ωB97M-V without VV10//ωB97X-D3(BJ) predicts that gaseous Ti(NCO)(NMe2)3 (name: tris(dimethylamido)(isocyanato)titanium) (remark: not checked against measurements) has a mean static electronic polarizability of 25.4 Å³. ωB97M-V without VV10//ωB97X-D3(BJ) predicts that gaseous NbO(OH)(OiPr)2 (name: hydroxodiisopropoxooxoniobium) (remark: not checked against measurements) has a mean static electronic polarizability of 19.2 Å³.